Computed values

Crystal & Case & Theory & Remark & Result \\
\hline
monoclinic HfO2(001) (aminated, bridging NH2: 3.8 nm⁻², bridging OH: 3.8 nm⁻²) & reaction O-H* + HfCl4 → O-HfCl3* + HCl at a full inhibitor layer of butanethiol (bound by BuSH + NH2* → C4H9S* + NH3; 3.8 per nm²), slab cell with a surface area of 1.06 nm² & r2SCAN+rVV10 & not checked against measurements; other bonds change too; the slab has a lower form & energy of the separated products relative to the separated reactants -0.04 eV \\
bare TiN(100) surface & reaction [C4H7O2]* + Ru(tmm)(CO)3 → [C4H7O2]Ru(tmm)(CO)2* + CO (Ru(tmm)(CO)3 = tricarbonyl(trimethylenemethane)ruthenium) at a full inhibitor layer of butanoic acid (bound by nPrCOOH → C4H7O2* + ½ H2; 5.6 per nm²), less one molecule per cell,, slab cell with a surface area of 1.78 nm² & r2SCAN+rVV10 & not checked against measurements; from a constrained structure, not a true saddle & apparent barrier (transition state vs. separated reactants) 4.07 eV \\
bare (111) face of copper & reaction C4H3S* + H2O → thiophene + OH* at a full inhibitor layer of thiophene (bound by thiophene → C4H3S* + ½ H2; 4.7 per nm²), slab cell with a surface area of 1.48 nm² & RPBE//r2SCAN+rVV10 & r2SCAN+rVV10 missed its lab check on layers' densities and losses; a higher saddle may lie on the way; the reference surface relaxed to a lower form; the surface rearranged as it relaxed & apparent barrier (transition state vs. separated reactants) 1.40 eV \\
bare (0001) face of ruthenium & reaction Hf(NMe2)4 → C8H23HfN4* + H* (by C-H scission; Hf(NMe2)4 = tetrakis(dimethylamido)hafnium) at a full inhibitor layer of (dimethylamino)dimethyl(octyl)silane (bound by SiMe2(nOct)(NMe2) → SiC12H28N* + ½ H2; 1.9 per nm²), less one molecule per cell,, at a gas pressure of 10 Pa, in a 1.57 nm² simulation cell & transition-state theory on r2SCAN+rVV10 & not checked against measurements; an unconfirmed saddle; the inhibitors move aside, over an unknown barrier; the reference layer relaxed to a lower form; with estimated vibrations & kB T² d ln k/dT for the reaction from the adsorbed state at 250 °C 0.50 eV; log10 of the frequency factor for reaction of the adsorbed molecule in s⁻¹ at 250 °C 8.6; log10 of the rate constant from the adsorbed state in s⁻¹ at 250 °C 3.8; log10 of the rate constant of the reverse reaction in s⁻¹ at 250 °C 7.7; log10 of the reactive sticking probability at 250 °C -4.5 \\
bare (110) face of tungsten & reaction Hf(NO3)4 → HfN4O12* (with its ring open) at a full inhibitor layer of aniline (bound by aniline → C6H6N* + ½ H2; 2.7 per nm²), slab cell with a surface area of 1.48 nm² & optB88-vdW//r2SCAN+rVV10 & not checked against measurements; the inhibitors move aside, over an unknown barrier & energy change of reaction from isolated reactants to adsorbed products -5.02 eV \\
methylated amorphous SiO2 (a model of SiOCH), with 2.8 Si-CH3 and 1.4 OH per nm², carrying the product of Mo(CO)6 → Mo(CO)5* + CO & reaction Mo(CO)5* + H2 → Mo(CO)4(H2)* + CO, at a gas pressure of 10 Pa, in a 1.45 nm² simulation cell & transition-state theory on optB88-vdW//r2SCAN+rVV10 & not checked against measurements; one patch of a glass that a learned potential made; the ligand could probably leave far faster unaided; the slab may have a lower form & log10 of the net rate per site in s⁻¹ at 150 °C, for this reaction in the absence of competing ones -9.0; log10 of the net rate per site in s⁻¹ at 250 °C, for this reaction in the absence of competing ones -6.1; log10 of the net rate per site in s⁻¹ at 350 °C, for this reaction in the absence of competing ones -4.1; log10 of the net rate per site in s⁻¹ at 450 °C, for this reaction in the absence of competing ones -2.6 \\
bare (110) face of molybdenum & reaction C2H5O* → C2H4 + OH* at a full inhibitor layer of ethanol (bound by EtOH → C2H5O* + ½ H2; 5.9 per nm²), slab cell with a surface area of 1.54 nm² & optB88-vdW//r2SCAN+rVV10 & r2SCAN+rVV10 missed its lab check on layers' densities and losses; the reference surface relaxed to a lower form & activation energy barrier 1.07 eV; max ΔE‡ from a minimum on the path 1.72 eV; reaction energy to the adsorbed products 0.70 eV; ΔEr (gaseous product desorbed) 1.22 eV; byproduct desorption energy, E_des 0.52 eV \\
a-Al2O3 (7.2 OH/nm²) & reaction C8H11O3Si* + H2 → C8H12O3Si + H* at a full inhibitor layer of trimethoxy(phenyl)silane (bound by SiPh(OMe)3 + H* → SiC8H11O2* + CH4O; 1.8 per nm²), at a gas pressure of 10 Pa, in a 1.11 nm² simulation cell & transition-state theory on r2SCAN+rVV10 & this method missed its lab check on layers' densities and losses; one patch of a glass that a learned potential made; other bonds change too; the slab has a lower form; with estimated vibrations & Arrhenius desorption energy E_des of the gaseous product, T = 250 °C 1.66 eV; log10 of the prefactor of desorption of the gaseous product in s⁻¹ at 250 °C 21.2; 250 °C desorption rate constant of the gaseous product, as log10(k/s⁻¹) 5.2 \\